Simulation summary

We ran HSE06 on MgHg6Se5Te2 (R3m) (-2.4% (0001) biaxial strain, out-of-plane dimension fixed) and found that its ΔE vs. the undeformed cell is 12.58 meV per atom and its mean in-plane normal stress in the tension-positive convention is -2.869 GPa.
When Al2SiS (I-42d) (-1% uniaxial deformation along [100]) is calculated with HSE06, the calculated direct band gap is 2.182 eV.